crystal  space group  system  method  remark  result  experiment
baddeleyite-type hafnium(IV) oxide  -  $\mathrm{Au_{i}}$ center  r²SCAN with HSE06 band edges  further charges may be stable  ZPL position for hole capture by a center of charge -1 3.47 eV; relaxation energy E$_{rel}$ (hole capture, initial charge -1) 1.02 eV; vertical emission energy for radiative hole capture by the -1 state 2.45 eV; emission bandwidth at 300 K for hole capture by a center of charge -1 0.62 eV  -
HfVF$_6$  C2/m  (100) surface, terminated by half a layer of F, with 2 F and HfV beneath  r²SCAN+U  -  empty surface state depth below E$_C$ 0.60 eV; mean tensile surface stress (τ$_{11}$ + τ$_{22}$)/2 0.2 N/m  -
Ba$_2$Mn$_2$OSe$_2$F$_2$  I4/mmm  (101) surface, MnO-terminated, with Ba beneath, from the bulk band edges  hybrid DFT (HSE06)  -  CBM depth below vacuum 1.02 eV  -
NdCuS$_2$  P2$_1$/c  $\mathrm{V_{S}}$ center, at (0.41, 0.12, 0.72) on a 4e lattice site  hybrid DFT (HSE06)  4f levels left out  E(0/+2) - E$_{VBM}$ 1.07 eV; E$_{CBM}$ - E(0/+2) 1.00 eV; E(-1/0) - E$_{VBM}$ 1.97 eV; E$_{CBM}$ - E(-1/0) 0.09 eV  -
Cu$_2$CdSnSe$_2$S$_2$  C2  $\mathrm{N_{Se}}$ center, at the chemical potential limit most favorable to the defect  r²SCAN with HSE06 band edges  -  defect formation energy ΔH$_D$,q (q = 0, E$_F$ = E$_V$) 3.45 eV; defect formation energy ΔH$_D$,q (q = -1, E$_F$ = E$_V$) 3.51 eV  -
GaAlN2  Pmc21  C on N's site, site 2a at 0 0.17 0.39  r²SCAN with HSE06 band edges  -  E(-1/0) - E$_{VBM}$ 1.49 eV; E$_{CBM}$ - E(-1/0) 2.88 eV  -
CePt2B  P6222  (0001) surface, ending in half a plane of B over CePt2  DFT (r2SCAN)  -  surface energy 1.45 J m⁻²  -
ScRu3C  Pm-3m  (111) surface, ending in half a plane of C over ScRu3  DFT (r2SCAN)  -  mean tensile surface stress (τ$_{11}$ + τ$_{22}$)/2 2.0 N/m  -
cubic yttrium sesquioxide  -  $\mathrm{Ca_{Y}}$-$\mathrm{N_{O}}$ complex  hybrid DFT (HSE06)  the host may rearrange around Ca_Y–N_O(+5); Ca_Y–N_O(+5) may not be converged; shallow levels aren't counted  highest stable charge state 5 e  -
Sc$_3$NiC$_4$  Immm  (100) surface, Sc$_3$NiC$_4$-terminated, with Sc$_3$NiC$_4$ beneath  DFT (r2SCAN)  -  electron work function 3.88 eV  -
NaSbBr$_4$  C2/c  -  r²SCAN+rVV10  -  cell volume per atom 31.8 Å³/atom  -
rhodium(III) fluoride  R$\bar{3}$c  (10$\bar{1}$0) surface, RhF$_3$-terminated, with RhF$_3$ beneath, from the bulk band edges  hybrid DFT (HSE06)  -  E$_{vac}$ − E$_{VBM}$ 7.73 eV  -
LuMoO$_4$  C2/c  (110) surface, LuO-terminated, with O beneath, from the bulk band edges  r²SCAN+U  -  CBM depth below vacuum 2.73 eV  -
diamond cubic elemental silicon  -  $\mathrm{Au_{Si}}$-$\mathrm{C_{i}}$ complex  DFT (r2SCAN)  Au_Si–C_i can rearrange into a lower defect  association energy for ($\mathrm{Au_{Si}}$–$\mathrm{C_{i}}$)$^{0}$ formed from $\mathrm{Au_{Si}}^{0}$ + $\mathrm{C_{i}}^{0}$ (positive if bound) 1.43 eV; association energy for ($\mathrm{Au_{Si}}$–$\mathrm{C_{i}}$)$^{-2}$ formed from $\mathrm{Au_{Si}}^{-1}$ + $\mathrm{C_{i}}^{-1}$ (positive if bound) 1.41 eV  -
magnesium chloride hydroxide  P6$_3$mc  -  r²SCAN+rVV10  -  shortest O–H bond length 0.97 Å; shortest Mg–O bond length 2.09 Å; shortest Mg–Cl bond length 2.54 Å  -
Ga8SbAs7  F-43m  self-trapped electron  DFT (r2SCAN)  no self-trapped carrier was found  polaron stabilization energy 0.00 eV  -
yttrium oxide carbodiimide  P$\bar{3}$m1  (10$\bar{1}$0) surface, terminated by half a layer of CN$_2$, with YO beneath, from the bulk band edges  DFT (r2SCAN)  -  E$_{vac}$ − E$_{VBM}$ 5.97 eV  -
monoclinic ZrO2  P21/c  Nb on Zr's site next to interstitial O  hybrid DFT (HSE06)  Nb_Zr–O_i(-3) is lower with its parts further apart; the host may rearrange around Nb_Zr–O_i(-3)  association energy for ($\mathrm{Nb_{Zr}}$–$\mathrm{O_{i}}$)$^{-3}$ formed from $\mathrm{Nb_{Zr}}^{-1}$ + $\mathrm{O_{i}}^{-2}$ (positive if bound) -0.45 eV  -
monoclinic digallium trisulfide  Cc  -  DFT (r2SCAN)  -  energy above hull (E$_{hull}$) 0.0 meV atom⁻¹; atomisation energy per atom 3.72 eV/atom; ρ 3.56 g/cc  cohesive energy = 3.92 eV per atom (heats of formation), density = 3.65 g/cm³ (298 K)
BaVO2(SeO3)F  Pbca  (100) surface, ending in O over V, from the bulk band edges  hybrid DFT (HSE06)  -  CBM depth below vacuum 3.42 eV  -
calcium metatantalate  C2/m  (10$\bar{1}$) surface, O-terminated, with O and TaO beneath  DFT (r2SCAN)  -  surface energy 0.69 J m⁻²  -
zinc blende GeSi  F$\bar{4}$3m  $\mathrm{Mg_{Ge}}$ center, at the chemical potential limit most favorable to the defect  r²SCAN with HSE06 band edges  -  E$_{form}$ (E$_F$ at midgap) 2.90 eV  -
B4C  Cm  N on C's site, site 2a at 0.57 0 0.92  r²SCAN with HSE06 band edges  -  E(-1/+1) - E$_{VBM}$ 2.72 eV; E$_{CBM}$ - E(-1/+1) 1.08 eV  -
La2ScCrS6  P21/c  (10-1) surface, ending in S over S and S, from the bulk band edges  hybrid DFT (HSE06)  -  CBM depth below vacuum 4.09 eV  -